DFT results

Ta$_{3}$Te$_{2}$ (I4/mmm, no. 139)
functional: r2SCAN+rVV10
formation energy: -0.3 eV atom⁻¹

MgSeO4 (Cmcm)
functional: HSE
calculated band-gap energy: 4.9 eV

InRb$_{3}$Sb$_{2}$ (Ibam, no. 72), (010)-oriented surface
functional: r2SCAN+rVV10
VBM depth below vacuum: 2.5 eV

LiWO2(AsO4) (Pna21)
functional: derived from HSE06, and from the study of self-trapping (r2SCAN, with the carrier's self-interaction removed)
calculated energy gap minus the level depth of the self-trapped hole polaron: 2.58 eV